## C12H14Br2CuN2 (P21/c)
r2SCAN+rVV10 results
Vzz at the N nucleus: -5.22 ×10²¹ V/m²
asymmetry parameter η of the N EFG tensor: 0.15
absolute value of eQV_zz/h at the nitrogen nucleus: 2.58 MHz
highest ν_NQR(N): 2.03 MHz
Vzz at the Cu nucleus: -6.46 ×10²¹ V/m²
asymmetry parameter η of the Cu EFG tensor: 0.16

## Sr3Ir4Al4 (I-43m)
DFT (r2SCAN) results
Vzz at the Sr nucleus: -11.2 ×10²¹ V/m²
asymmetry parameter η of the Sr EFG tensor: 0.00
absolute value of eQV_zz/h at the strontium nucleus: 82.9 MHz
highest ν_NQR(Sr): 13.8 MHz
Vzz at the Al nucleus: -3.95 ×10²¹ V/m²
asymmetry parameter η of the Al EFG tensor: 0.00